Simulation summary

HSE06 on r2SCAN geometries predicts that an O atom (bonded to 2 In and 1 Ga; 3.77 Å from the defect) at an O vacancy holding two H (charge +2; as one H on metal and a hydroxyl; the missing O was bonded to 2 Ga and 1 Zn; nearest metals Ga at 1.7 Å, Ga at 1.9 Å, In at 4.0 Å, Ga at 4.0 Å and Zn at 4.2 Å) in underdense amorphous InGaZnO4 of density 5.24 g/cm³ (remark: such values missed their lab check; a learned potential made the glass) has an oxygen-17 quadrupolar coupling C_Q of 5.01 MHz.